First-principles data

At the DFT-r2SCAN level, Y2Ag3Zn (Fmmm) shows an orbital-resolved DOS at E_F for Y 4d (eV⁻¹ per Y atom) of 1.26, an orbital-resolved DOS at E_F for Ag 4d (eV⁻¹ per Ag atom) of 0.044 and an orbital-resolved DOS at E_F for Zn 3d (eV⁻¹ per Zn atom) of 0.008.
According to DFT-r2SCAN, FeRhPdPt (I-4m2) has an orbital-resolved DOS at E_F for Fe 3d (eV⁻¹ per Fe atom) of 0.37, an orbital-resolved DOS at E_F for Rh 4d (eV⁻¹ per Rh atom) of 0.77, an orbital-resolved DOS at E_F for Pd 4d (eV⁻¹ per Pd atom) of 0.30 and an orbital-resolved DOS at E_F for Pt 5d (eV⁻¹ per Pt atom) of 0.35.
At the r2SCAN+rVV10 level, La3Te5 (P63/mcm) shows an orbital-resolved DOS at E_F for La 5d (eV⁻¹ per La atom) of 0.023, an orbital-resolved DOS at E_F for La 4f (eV⁻¹ per La atom) of 0.016, an orbital-resolved DOS at E_F for Te 5s (eV⁻¹ per Te atom) of 0.003 and an orbital-resolved DOS at E_F for Te 5p (eV⁻¹ per Te atom) of 0.063.
According to DFT-r2SCAN, Hf2ZrAl2 (P4/mbm) has an orbital-resolved DOS at E_F for Hf 5d (eV⁻¹ per Hf atom) of 1.09, an orbital-resolved DOS at E_F for Zr 4d (eV⁻¹ per Zr atom) of 1.53 and an orbital-resolved DOS at E_F for Al 3p (eV⁻¹ per Al atom) of 0.20.